## gas-phase dissociative ionization e⁻ + SiMe3(NHMe) → SiMe2(NHMe)⁺ + CH3 + 2 e⁻
ωB97M-V//ωB97X-D3(BJ) results
remark: not checked against measurements
reaction threshold energy from thermochemistry at 0 K: 9.35 eV

## gas-phase dissociative electron attachment e⁻ + MoCp(allyl)(CO) → Mo(allyl)(CO)⁻ + Cp
B2GP-PLYP-D3(BJ)//ωB97X-D3(BJ) results
remark: not checked against measurements; a ground state's spin is unsure; spin-contaminated
reaction threshold energy from thermochemistry at 0 K: 3.92 eV

## gas-phase EI fragmentation ZrOF + e⁻ → [ZrF]⁺ + O + 2e⁻
CCSD(T)//ωB97X-D3(BJ) results
remark: not checked against measurements
reaction threshold energy from thermochemistry at 0 K: 14.55 eV

## the gas-phase dissociative ionization e⁻ + IrBr → Ir⁺ + Br + 2 e⁻
CCSD(T)//ωB97X-D3(BJ) results
remark: not checked against measurements; includes a large, rough spin-orbit shift; a ground state's spin is unsure
reaction threshold energy from thermochemistry at 0 K: 11.66 eV

## dissociation of an isolated RhOCl2 molecule into RhOCl and Cl⁻ upon capture of a free electron
PBE0-D3(BJ)//ωB97X-D3(BJ) results
remark: not checked against measurements
reaction threshold energy from thermochemistry at 0 K: -0.65 eV

## the gas-phase dissociative ionization e⁻ + OsF4 → OsF3 + F⁺ + 2 e⁻
B2GP-PLYP-D3(BJ)//ωB97X-D3(BJ) results
remark: not checked against measurements; a ground state's spin is unsure
reaction threshold energy from thermochemistry at 0 K: 21.61 eV

## dissociative attachment process e + CHClI → I + CHCl⁻ in the gas phase
r2SCAN-D4//ωB97X-D3(BJ) results
remark: not checked against measurements
reaction threshold energy from thermochemistry at 0 K: 1.22 eV

## gas-phase ion-pair formation e⁻ + PCl2(OEt) → PCl(OEt)⁺ + Cl⁻ + e⁻
ωB97M-V//ωB97X-D3(BJ) results
remark: not checked against measurements
reaction threshold energy from thermochemistry at 0 K: 7.29 eV

## gas-phase dissociative ionization e⁻ + SiH3Et → SiH3⁺ + C2H5 + 2 e⁻
ωB97M-V//ωB97X-D3(BJ) results
remark: not checked against measurements
reaction threshold energy from thermochemistry at 0 K: 11.60 eV

## gas-phase dissociative electron attachment e⁻ + InMeF2 → InMeF + F⁻
B2GP-PLYP-D3(BJ)//ωB97X-D3(BJ) results
remark: not checked against measurements
reaction threshold energy from thermochemistry at 0 K: 1.36 eV

## gas-phase ion-pair formation e⁻ + AlH(tBu) → AlH⁻ + tBu⁺ + e⁻
r2SCAN-D4//ωB97X-D3(BJ) results
remark: not checked against measurements
reaction threshold energy from thermochemistry at 0 K: 7.83 eV

## O⁻ formation from gaseous AsOF3 by electron-induced ion-pair dissociation, leaving AsF3⁺
CCSD(T)//ωB97X-D3(BJ) results
remark: not checked against measurements
reaction threshold energy from thermochemistry at 0 K: 13.85 eV

## dissociative attachment process e + NbCl2 → Cl + NbCl⁻ in the gas phase
CCSD(T)//ωB97X-D3(BJ) results
remark: not checked against measurements; a ground state's spin is unsure
reaction threshold energy from thermochemistry at 0 K: 4.05 eV

## the gas-phase dissociative electron attachment e⁻ + Nb(NtBu)H2 → NbH2 + NtBu⁻
B2GP-PLYP-D3(BJ)//ωB97X-D3(BJ) results
remark: not checked against measurements
reaction threshold energy from thermochemistry at 0 K: 5.80 eV

## NH2⁻ formation from gaseous Al(NH2)3 by electron-induced ion-pair dissociation, leaving Al(NH2)2⁺
CCSD(T)//ωB97X-D3(BJ) results
remark: not checked against measurements
reaction threshold energy from thermochemistry at 0 K: 10.53 eV

## gas-phase dissociative ionization e⁻ + MoO2Cl(NEt2) → MoOCl(NEt2)⁺ + O + 2 e⁻
B2GP-PLYP-D3(BJ)//ωB97X-D3(BJ) results
remark: not checked against measurements; spin-contaminated
reaction threshold energy from thermochemistry at 0 K: 14.17 eV

## dissociative ionization of gaseous AlCl2(NC4H8) by electron impact to give AlCl2, rearranged NC4H8⁺ and 2 outgoing electrons, ligand: pyrrolidino
r2SCAN-D4//ωB97X-D3(BJ) results
remark: not checked against measurements
reaction threshold energy from thermochemistry at 0 K: 9.03 eV

## gas-phase dissociative electron attachment e⁻ + ZnMe(O2CH) → Zn(O2CH)⁻ (rearranged) + CH3
PBE0-D3(BJ)//ωB97X-D3(BJ) results
remark: not checked against measurements
reaction threshold energy from thermochemistry at 0 K: 1.13 eV

## gas-phase EI fragmentation CF2Cl + e⁻ → [CFCl]⁺ + F + 2e⁻
ωB97M-V//ωB97X-D3(BJ) results
remark: not checked against measurements
reaction threshold energy from thermochemistry at 0 K: 14.04 eV

## gas-phase dissociative ionization e⁻ + BH2(iPr) → BH(iPr)⁺ (rearranged) + H + 2 e⁻
PBE0-D3(BJ)//ωB97X-D3(BJ) results
remark: not checked against measurements
reaction threshold energy from thermochemistry at 0 K: 10.88 eV

## Rh(SiH3)(CO)⁻ + CO⁺ ion-pair channel of gas-phase Rh(SiH3)(CO)2 under electron impact
PBE0-D3(BJ)//ωB97X-D3(BJ) results
remark: not checked against measurements
reaction threshold energy from thermochemistry at 0 K: 14.24 eV

## dissociative ionization of gaseous InClBr2 into InBr2 + Cl⁺ + 2 e⁻ by electron impact
PBE0-D3(BJ)//ωB97X-D3(BJ) results
remark: not checked against measurements
reaction threshold energy from thermochemistry at 0 K: 16.53 eV

## gas-phase ion-pair formation e⁻ + ZnMe(SMe) → ZnMe⁺ + SMe⁻ + e⁻
B2GP-PLYP-D3(BJ)//ωB97X-D3(BJ) results
remark: not checked against measurements
reaction threshold energy from thermochemistry at 0 K: 8.86 eV

## gas-phase dissociative ionization e⁻ + HfCp(NMe2)2 → HfCp(NMe2) + NMe2⁺ + 2 e⁻
ωB97M-V//ωB97X-D3(BJ) results
remark: not checked against measurements; spin-contaminated; a ground state's spin is unsure; the ion is taken intact, though it has a lower isomer
reaction threshold energy from thermochemistry at 0 K: 12.69 eV

## the gas-phase dissociative electron attachment e⁻ + BMe2(StBu) → BMe2⁻ + StBu
B2GP-PLYP-D3(BJ)//ωB97X-D3(BJ) results
remark: not checked against measurements
reaction threshold energy from thermochemistry at 0 K: 4.49 eV

## gas-phase dissociative ionization e⁻ + IrCp(SMe2) → IrCp⁺ + Me2S + 2 e⁻
PBE0-D3(BJ)//ωB97X-D3(BJ) results
remark: not checked against measurements; a ground state's spin is unsure
reaction threshold energy from thermochemistry at 0 K: 8.64 eV

## dissociative ionization of gaseous SiOF2 into SiF2 + O⁺ + 2 e⁻ by electron impact
CCSD(T)//ωB97X-D3(BJ) results
remark: not checked against measurements
reaction threshold energy from thermochemistry at 0 K: 18.73 eV

## the gas-phase dissociative electron attachment e⁻ + ZrF2(NMe2)2 → ZrF(NMe2)2⁻ + F
ωB97M-V//ωB97X-D3(BJ) results
remark: not checked against measurements
reaction threshold energy from thermochemistry at 0 K: 6.46 eV

## the gas-phase dissociative electron attachment e⁻ + PhCF3 → C7H5F2 (SMILES F[C](F)c1ccccc1) + F⁻, parent molecule: trifluoromethylbenzene
ωB97M-V//ωB97X-D3(BJ) results
remark: not checked against measurements
reaction threshold energy from thermochemistry at 0 K: 1.76 eV

## gas-phase dissociative electron attachment e⁻ + Ru(OMe)2 → Ru(OMe)⁻ + OCH3
r2SCAN-D4//ωB97X-D3(BJ) results
remark: not checked against measurements; a ground state's spin is unsure
reaction threshold energy from thermochemistry at 0 K: 2.49 eV

## gas-phase dissociative electron attachment e⁻ + InCpMe → InCp⁻ (rearranged) + CH3
CCSD(T)//ωB97X-D3(BJ) results
remark: not checked against measurements
reaction threshold energy from thermochemistry at 0 K: 0.38 eV

## dissociative ionization of gaseous SiFI2 into SiFI + I⁺ + 2 e⁻ by electron impact
r2SCAN-D4//ωB97X-D3(BJ) results
remark: not checked against measurements
reaction threshold energy from thermochemistry at 0 K: 12.09 eV